Calculated properties

| Compound | System | Method | Remark | Result |
|---|---|---|---|---|
| intermediate in the aqueous cleavage of the Si-O bond of SiH2(OSiH3)-OSiH3 (a cluster model of hydrogen silsesquioxane) by OH⁻ | 3 further explicit waters, etchant at 1 mol/L, associative path; at this point: adduct | ωB97M-V/SMD//B3LYP-D4 | - | Si-O Wiberg bond order (bond to the leaving group) 0.50; q$_{IAO}$(central Si) 1.32 e; intrinsic atomic orbital (IAO) charge of the departing oxygen -1.02 e |
| the gas-phase dissociative electron attachment e⁻ + SnCpCl3 → SnCl3⁻ + Cp | - | PBE0-D3(BJ)//ωB97X-D3(BJ) | not checked against measurements | E$_{th}$ (thermochemical, 0 K) -1.86 eV |
| Ca-Ti co-doped wurtzite GaN with 12.5% Ca and 12.5% Ti on the cation sites | 0 GPa, Ga$_{36}$Ca$_{6}$Ti$_{6}$N$_{48}$ quasirandom supercell, single configuration, one polar domain | HSE06 | the same calculation in r2SCAN+rVV10 missed its lab check | piezo coefficient d33 5.7 pm/V; piezo coefficient d31 -2.3 pm/V; piezo coefficient d15 -3.0 pm/V; substrate-clamped piezoelectric response d33,f along c 3.92 pm/V |
| CCHCHCCHCO adsorbed on Rh(211) | - | optB88-vdW//rev-vdW-DF2 | the same calculation in rev-vdW-DF2 missed its lab check | formation energy relative to CH$_{4}$(g), H$_{2}$O(g) and H$_{2}$(g) 5.89 eV |
| near-interfacial V_O in an amorphous Al$_{2}$O$_{3}$/InGaZnO$_{4}$ bilayer, both layers amorphous | 2.4 Å into the amorphous InGaZnO4 from interface 1, total charge 0, reaction: the O vacancy + H2 → 2 H on its cations | r2SCAN | one path at one site in one model; the H2 is bound to the site; may include a change elsewhere in the stack; not checked against measurements | energy of the transition state with respect to the neutral site plus free H$_{2}$ 1.04 eV; E$_{FS}$ relative to neutral site + H$_{2}$(g) -0.47 eV |
| SrHfO$_{3}$ perovskite (1 Al replacing Hf, 1 H interstitial, 8-f.u. cell) | 0 K clamped monodomain response, lowest-energy atomic arrangement found, zero-stress geometry in P1, axes a$_{pc}$ ≤ b$_{pc}$ ≤ c$_{pc}$ | LDA | the same calculation in r2SCAN+rVV10 missed its lab check; the cell is polar, so this may be a frozen ferroelectric's response | Tr(ε$_{static}$)/3 31.5; static ε$_{r}$ (E ∥ a) 29.5; static permittivity ε$_{b}$ 31.6; static permittivity parallel to the c axis 33.4 |
| tetragonal zirconium(IV) oxide | boron substituting for zirconium (B$_{Zr}$), each chemical potential set to the energy per atom of the pure element | r2SCAN with HSE06 band edges | not checked against measurements | defect formation energy with E$_{F}$ halfway between the VBM and CBM 6.02 eV; lowest-formation-energy charge state at midgap -1 e |
| SiH2Cl2 adsorbed on Si-terminated TiSi(210) (axes b < c < a) | - | RPBE//rev-vdW-DF2 | the same calculation in rev-vdW-DF2 missed its lab check | ΔE$_{ads}$ (negative for stable adsorption) -0.38 eV; formation energy relative to HCl(g), SiH$_{4}$(g) and H$_{2}$(g) -1.80 eV |